Computed values

Formula, Case, Method, Remark, ⁶⁷Zn quadrupole coupling constant (C_Q) [MHz]
"InGaZnO4 (amorphous, quench rate = 270 K/ps)", "Zn atom (bonded to 3 O; to 4 O without the defect; 2.68 Å from the defect) at an O vacancy (charge +2; the missing O was bonded to 1 In and 2 Zn; nearest metals Zn at 2.6 Å, Zn at 2.7 Å, In at 3.1 Å, Zn at 3.5 Å and Ga at 3.6 Å)", LAK on r2SCAN geometries, such values missed their lab check; a learned potential made the glass; includes a lasting rearrangement of the glass, 53.2